{"compound": "spinel NiCo2S4", "method": "r2SCAN-L", "average DOS within approximately ±0.4 eV of the Fermi level [states/eV per atom]": 0.592}
{"compound": "Hf3PTe3", "space_group": "P21/m", "method": "HISS", "average DOS within approximately ±0.4 eV of the Fermi level [states/eV per atom]": 0.273}
{"compound": "SrNiCu2", "space_group": "R3m", "system": "neutral Cu vacancy (site 1 of 2), 32-atom cell", "method": "BEEF-vdW", "average DOS within approximately ±0.4 eV of the Fermi level [states/eV per atom]": 0.531}
{"compound": "Co7NiB8", "space_group": "Pm", "system": "neutral B vacancy (site 4 of 8), 32-atom cell", "method": "DFT-PBEsol", "average DOS within approximately ±0.4 eV of the Fermi level [states/eV per atom]": 0.542}
{"compound": "Heusler Co2FeSi", "system": "W atom occupying a Si lattice site (W_Si), 1/8 substitution", "method": "HISS", "average DOS within approximately ±0.4 eV of the Fermi level [states/eV per atom]": 0.169, "degree of spin polarisation around E_F [%]": 95.56, "net spin magnetisation per cell [Bohr magnetons]": 50, "highest spin moment of any atom [Bohr magnetons]": 3.421}
{"compound": "SrMgZn", "space_group": "P-6m2", "method": "DFT-HSE06", "average DOS within approximately ±0.4 eV of the Fermi level [states/eV per atom]": 0.637}
{"compound": "Ba2CuO3", "space_group": "Immm", "system": "Y atom occupying a Ba lattice site (Y_Ba), Y doping level: 25%", "method": "SCAN", "average DOS within approximately ±0.4 eV of the Fermi level [states/eV per atom]": 0.251}
{"compound": "Ta3Mo5", "space_group": "Im-3m", "system": "neutral Ta-on-Mo antisite defect (Ta_Mo) (next to 8 Mo), 32-atom supercell", "method": "HSE12", "average DOS within approximately ±0.4 eV of the Fermi level [states/eV per atom]": 0.476}
{"compound": "Hf7ZrN8", "space_group": "P-1", "system": "C atom occupying a N lattice site (C_N) (site 3 of 4), 1/16 substitution", "method": "DFT-r2SCAN", "average DOS within approximately ±0.4 eV of the Fermi level [states/eV per atom]": 0.298}
{"compound": "Ti5Sn3", "space_group": "P63/mcm", "system": "Mn substituting for Sn, 1 in 12", "method": "DFT-HSE06", "average DOS within approximately ±0.4 eV of the Fermi level [states/eV per atom]": 0.531}
{"compound": "Pd2Au7CuSn6", "space_group": "Pm", "system": "Ag atom occupying an Au lattice site (Ag_Au) (site 5 of 7), Ag doping level: 14.3%", "method": "DFT (LDA)", "remark": "doubtful: the cells may differ in a second way, such as a distortion that only some of them made, so their differences needn't come from the stated change", "average DOS within approximately ±0.4 eV of the Fermi level [states/eV per atom]": 0.371}
{"compound": "BaZn2GaP", "space_group": "I4mm", "system": "neutral Ga-on-Zn antisite defect (Ga_Zn), 25-atom supercell", "method": "DFT-PBEsol", "average DOS within approximately ±0.4 eV of the Fermi level [states/eV per atom]": 0.224}
{"compound": "Ti4N", "space_group": "Pm-3m", "method": "DFT-HSE06", "average DOS within approximately ±0.4 eV of the Fermi level [states/eV per atom]": 0.732, "polycrystalline shear modulus in the Voigt-Reuss-Hill approximation [GPa]": 94.26, "E_VRH [GPa]": 239.7, "second-order elastic constant C11 [GPa]": 289.1, "second-order elastic constant C12 [GPa]": 117.9, "second-order elastic constant C44 [GPa]": 100.5}
{"compound": "HfTaNi6", "space_group": "P-6m2", "system": "neutral Ni vacancy (V_Ni) (site 1 of 2), 24-atom supercell", "method": "r2SCAN+rVV10", "average DOS within approximately ±0.4 eV of the Fermi level [states/eV per atom]": 0.442}
{"compound": "PtAgBi2", "space_group": "P-3m1", "method": "optB88-vdW", "average DOS within approximately ±0.4 eV of the Fermi level [states/eV per atom]": 0.381}
{"compound": "Ba3Au4", "space_group": "R-3", "system": "Cu atom occupying an Au lattice site (Cu_Au) (site 1 of 3), 1/16 substitution", "method": "DFT-r2SCAN", "average DOS within approximately ±0.4 eV of the Fermi level [states/eV per atom]": 0.567}